- the gas-phase ion-pair formation e⁻ + MoMe(CO) → Mo(CO)⁺ + CH3⁻ + e⁻: CCSD(T)//ωB97X-D3(BJ) (remark: not checked against measurements) minimum energy thermochemically required for the reaction at 0 K 8.88 eV
- the gas-phase ion-pair formation e⁻ + FeOBr → FeBr⁺ + O⁻ + e⁻: B2GP-PLYP-D3(BJ)//ωB97X-D3(BJ) (remark: not checked against measurements) minimum energy thermochemically required for the reaction at 0 K 11.16 eV
- the gas-phase dissociative electron attachment e⁻ + GeCl3(SMe) → GeCl3 + SMe⁻: ωB97M-V//ωB97X-D3(BJ) (remark: not checked against measurements) minimum energy thermochemically required for the reaction at 0 K 1.22 eV
- process SiS2(g) + e⁻ → SiS(g) + S⁺(g) + 2e⁻: r2SCAN-D4//ωB97X-D3(BJ) (remark: not checked against measurements) minimum energy thermochemically required for the reaction at 0 K 14.08 eV